We ran ωB97M-V/SMD//B3LYP-D4 on the second transition state in the aqueous cleavage of the Si-N bond of Si(NHSiH3)3-NH2 (a cluster model of silicon nitride) by two HF (3 further explicit waters, etchant at 1 mol/L, its parts already together, associative path; at this point: Si-N breaks) and found that its Wiberg bond index (WBI) for the Si-N bond to the departing group is 0.13, its IAO atomic charge at the Si centre is 1.81 e and its IAO partial charge of the leaving nitrogen atom is -0.84 e.
We ran ωB97M-V/SMD//B3LYP-D4 on the first intermediate in the aqueous cleavage of the Si-N bond of Si(NH2)F2-N(SiH3)2 (a cluster model of silicon nitride) by HF with H3O⁺ (3 further explicit waters, etchant at 1 mol/L, its parts already together, associative path; at this point: adduct) and found that its Wiberg bond index (WBI) for the Si-N bond to the departing group is 0.79, its IAO atomic charge at the Si centre is 1.95 e and its IAO partial charge of the leaving nitrogen atom is -1.32 e.
We ran ωB97M-V/SMD//B3LYP-D4 on the first transition state in the aqueous cleavage of the Si-N bond of Si(OH)3-NHSiH3 (a cluster model of silicon nitride) by water (helped by NH4⁺) (3 further explicit waters, etchant at 1 mol/L, associative path; at this point: Si-O forms and H transfer) and found that its Wiberg bond index (WBI) for the Si-N bond to the departing group is 0.45, its IAO atomic charge at the Si centre is 1.84 e, its IAO partial charge of the leaving nitrogen atom is -0.94 e and its Wiberg bond index of the forming Si–O bond is 0.31.
We ran ωB97M-V/SMD//B3LYP-D4 on the intermediate in the aqueous cleavage of the Si-N bond of Si(OH)3-NHSiH3 (a cluster model of silicon nitride) by HF with HCl (3 further explicit waters, etchant at 1 mol/L, its parts already together, associative path; at this point: adduct) and found that its Wiberg bond index (WBI) for the Si-N bond to the departing group is 0.43, its IAO atomic charge at the Si centre is 1.91 e, its IAO partial charge of the leaving nitrogen atom is -0.94 e and its Wiberg bond index of the newly formed Si–F bond is 0.52.
We ran ωB97M-V/SMD//B3LYP-D4 on the intermediate in the aqueous cleavage of the Si-N bond of Si(CH2SiH3)(OH)2-NHSiH3 (a cluster model of SiCN) by HF with H3O⁺ (3 further explicit waters, etchant at 1 mol/L, its parts already together, associative path; at this point: adduct) and found that its Wiberg bond index (WBI) for the Si-N bond to the departing group is 0.39, its IAO atomic charge at the Si centre is 1.80 e, its IAO partial charge of the leaving nitrogen atom is -0.93 e and its Wiberg bond index of the newly formed Si–F bond is 0.52.
We ran ωB97M-V/SMD//B3LYP-D4 on the sixth transition state in the aqueous cleavage of the Si-N bond of Si(NH2)2F-NHSiH3 (a cluster model of silicon nitride) by F⁻ (6 further explicit waters, etchant at 1 mol/L, associative path; at this point: H transfer) and found that its Wiberg bond index (WBI) for the Si-N bond to the departing group is 0.61, its IAO atomic charge at the Si centre is 1.81 e and its IAO partial charge of the leaving nitrogen atom is -1.17 e.
When the intermediate in the aqueous cleavage of the Si-N bond of Si(OH)3-NHSiH3 (a cluster model of silicon nitride) by F⁻ (no further explicit waters, etchant at 1 mol/L, associative path; at this point: adduct) is calculated with ωB97M-V/SMD//B3LYP-D4, the Wiberg bond index (WBI) for the Si-N bond to the departing group is 0.72, the IAO atomic charge at the Si centre is 1.86 e, the IAO partial charge of the leaving nitrogen atom is -1.20 e and the Wiberg bond index of the newly formed Si–F bond is 0.41.
We ran ωB97M-V/SMD//B3LYP-D4 on the second transition state in the aqueous cleavage of the Si-N bond of Si(OH)2-NH in the ring Si(OH)2NH(SiH2NH) (a cluster model of silicon nitride) by water (3 further explicit waters, in pure water, associative path; at this point: Si-N breaks and 3 H transfers) and found that its Wiberg bond index (WBI) for the Si-N bond to the departing group is 0.22, its IAO atomic charge at the Si centre is 1.80 e and its IAO partial charge of the leaving nitrogen atom is -0.99 e.
We ran ωB97M-V/SMD//B3LYP-D4 on the sixth transition state in the aqueous cleavage of the Si-N bond of Si(NH2)2F-NHSiH3 (a cluster model of silicon nitride) by H2F3⁻ (3 further explicit waters, etchant at 1 mol/L, associative path; at this point: Si-N breaks) and found that its Wiberg bond index (WBI) for the Si-N bond to the departing group is 0.06, its IAO atomic charge at the Si centre is 1.94 e and its IAO partial charge of the leaving nitrogen atom is -1.03 e.
We ran ωB97M-V/SMD//B3LYP-D4 on the third intermediate in the aqueous cleavage of the Si-N bond of Si(NH2)3-NH2 (a cluster model of silicon nitride) by water (helped by acetic acid) (3 further explicit waters, etchant at 1 mol/L, associative path; at this point: adduct) and found that its Wiberg bond index (WBI) for the Si-N bond to the departing group is 0.73, its IAO atomic charge at the Si centre is 1.72 e, its IAO partial charge of the leaving nitrogen atom is -1.00 e and its Wiberg bond index of the newly formed Si–O bond is 0.55.
We ran ωB97M-V/SMD//B3LYP-D4 on the fourth transition state in the aqueous cleavage of the Si-N bond of SiF3-NHSiH3 (a cluster model of silicon nitride) by F⁻ (3 further explicit waters, etchant at 1 mol/L, associative path; at this point: Si-N breaks) and found that its Wiberg bond index (WBI) for the Si-N bond to the departing group is 0.04, its IAO atomic charge at the Si centre is 2.04 e and its IAO partial charge of the leaving nitrogen atom is -1.02 e.
When the second transition state in the aqueous cleavage of the Si-N bond of Si(OH)3-NHSiH3 (a cluster model of silicon nitride) by H2O2 (keeping its O-O bond) (3 further explicit waters, etchant at 1 mol/L, associative path; at this point: H transfer) is calculated with ωB97M-V/SMD//B3LYP-D4, the Wiberg bond index (WBI) for the Si-N bond to the departing group is 0.60, the IAO atomic charge at the Si centre is 1.82 e and the IAO partial charge of the leaving nitrogen atom is -1.09 e.
We ran ωB97M-V/SMD//B3LYP-D4 on the second intermediate minimum on the reaction path for Si–N bond rupture by H2O with H3PO4 assistance in the water-solvated SiN_x model cluster Si(NH2)2(OH)-N(SiH3)2 (3 further explicit waters, etchant at 1 mol/L, associative path; at this point: adduct) and found that its Wiberg bond index (WBI) for the Si-N bond to the departing group is 0.70, its IAO atomic charge at the Si centre is 1.79 e and its IAO partial charge of the leaving nitrogen atom is -1.34 e.
We ran ωB97M-V/SMD//B3LYP-D4 on the first transition state in the aqueous cleavage of the Si-N bond of Si(NHSiH3)2(OH)-NHSiH3 (a cluster model of silicon nitride) by water (helped by H2PO4⁻) (3 further explicit waters, etchant at 1 mol/L, associative path; at this point: Si-O forms) and found that its Wiberg bond index (WBI) for the Si-N bond to the departing group is 0.56, its IAO atomic charge at the Si centre is 1.78 e, its IAO partial charge of the leaving nitrogen atom is -0.98 e and its Wiberg bond index of the forming Si–O bond is 0.16.
When the first intermediate in the aqueous cleavage of the Si-N bond of Si(OH)2-NH in the ring Si(OH)2NH(SiH2NH)3 (a cluster model of silicon nitride) by acid hydrolysis with H3O⁺ (3 further explicit waters, etchant at 1 mol/L, associative path; at this point: adduct) is calculated with ωB97M-V/SMD//B3LYP-D4, the Wiberg bond index (WBI) for the Si-N bond to the departing group is 0.45, the IAO atomic charge at the Si centre is 1.81 e and the IAO partial charge of the leaving nitrogen atom is -0.94 e.
We ran ωB97M-V/SMD//B3LYP-D4 on the second transition state in the aqueous cleavage of the Si-N bond of Si(NH2)F2-NH2 (a cluster model of silicon nitride) by acid hydrolysis with H3O⁺ (3 further explicit waters, etchant at 1 mol/L, associative path; at this point: H transfer) and found that its Wiberg bond index (WBI) for the Si-N bond to the departing group is 0.45, its IAO atomic charge at the Si centre is 1.92 e and its IAO partial charge of the leaving nitrogen atom is -0.77 e.